Computed values

We ran DFT (r2SCAN) on a Ti atom (bonded to 2 C at 2.08 to 2.09 Å, 1 O at 2.08 Å and 2 Al at 2.86 to 2.91 Å; bonded to the added O; 2.1 Å into the electrode from the electrode's other outer plane) at interstitial O (4.0 Å into the electrode from the electrode's outer plane) in a stack of Ti<sub>3</sub>AlC(001)/amorphous HfO<sub>2</sub>/Ti<sub>3</sub>AlC(001) (remark: one small model of the interface; the stack's own moments are left out) and found that its Bader charge of Ti (ground state) is 1.38 e.
We ran r2SCAN on r2SCAN+rVV10 geometries on a surface Ti atom (bonded to 5 O, and to F of the adsorbate; 1.6 Å below the adsorbate-free surface's top heavy atom; one of 2 alike) beside reacted XeF2 (split into Xe (with no bond to the surface) and 2 × F (on Ti)) on hydroxylated anatase TiO2(001), with 4.7 terminal OH per nm² (coverage 0.78 per nm²) (remark: the real surface's full reconstruction is left out; other products may be lower) and found that its Bader charge of Ti (ground state) is 2.33 e, its Bader charge of Ti (with the core hole, counting its charge) is 2.15 e and its range of the initial-state Ti 2p3/2 shifts over the like atoms (highest less lowest) is 0.25 eV.
When a surface Ti atom (bonded to 5 N, and to Cl of the adsorbate; level with the adsorbate-free surface's top heavy atom; one of 3 alike) beside intact adsorbed MoOCl4 on clean (100)-oriented TiN surface (coverage 0.86 per nm²) is calculated with r2SCAN on r2SCAN+rVV10 geometries (remark: partly dissociated, with a bond stretched by over 18%; may be in another magnetic state), the Bader charge of Ti (ground state) is 1.87 e, the local spin moment of Ti (ground state) is 0.00 μB and the range of the initial-state Ti 2p3/2 shifts over the like atoms (highest less lowest) is 0.13 eV.
When a Ti atom (in Cl2HOTi; bonded to O and 2 Cl, and to 2 O of the surface) of the adsorbed product of the step O-TiCl3* + H2O → O-TiCl2(OH)* + HCl (earlier: TiCl4 binds at O-H and loses Cl as HCl) on non-crystalline InGaZnO<sub>4</sub> carrying 6.9 OH per nm² of surface (coverage 0.86 per nm²) is calculated with r2SCAN on r2SCAN+rVV10 geometries (remark: one small patch, and a learned potential made the glass; the surface is metastable, as it has a lower form; the product may have lower forms; less sure, as electrons probably drifted into a level that the hole pulls down), the Bader charge of Ti (with the core hole, counting its charge) is 1.94 e and the adsorbate's gain of Bader electrons with the core hole (which overstates the charge transfer) is 0.64.